Simulation summary

We ran vdW-DF-cx on Sr2PtH4 in I4/mmm and found that its mean electron effective mass is 0.38 electron masses.

When Nb2N in I41/amd is calculated with PET-OMat-S (machine-learned potential), the volume is 14.0 Å³ per atom.

When CaMgTeSO8 in P3m1 is calculated with PET-OMat-S (machine-learned potential), the volume is 14.6 Å³ per atom.

We ran PET-OMAD-S (machine-learned potential) on HfMoSnS6 in Cm (remark: doubtful: it includes the strain energy of another functional's geometry) and found that its formation energy is -0.82 eV per atom.

When NaReF6 in R-3m is calculated with PBEsol+SOC, the largest spin moment on one atom is 1.440 μB and the largest orbital moment on one atom, in size is 0.654 μB.

We ran PBEsol on chalcopyrite CuAlS2 in I-42d (-0.5% biaxial strain in the (001) plane) and found that its mean electron effective mass is 0.21 electron masses. When unstrained CuAlS2 (I-42d) is measured, the electron mass is 0.12 m_e (single crystal, exciton reflectivity analysis).

When LiZrRhSi in F-43m is calculated with r2SCAN (remark: without LO-TO splitting), the highest zone-center phonon frequency is 427 cm⁻¹.

When USn in R-3m (+2.4% uniaxial strain along [0001]) is calculated with r2SCAN, the density of states within about 0.2 eV of the Fermi level is 1.261 states/eV per atom, the mean Fermi velocity is 3.310 10⁵ m/s, the spin polarisation near the Fermi level is 64.01 %, the largest spin moment on one atom is 2.061 μB and the uniaxial stress, positive in tension is 3.961 GPa.

When MnOs6Ga in P-6m2 is calculated with HISS, the computed band gap is 0.00 eV.

We ran RPA@r2SCAN on WRuNi2 in I4/mmm and found that its formation energy is 0.04 eV per atom.

When Hf2Sn in P63/mmc is calculated with LDA, the lowest optical phonon at the zone centre (negative if imaginary) is 53.58 cm⁻¹.

When CoAlSi in Pnma is calculated with PET-OMat-S (machine-learned potential), the volume is 13.6 Å³ per atom.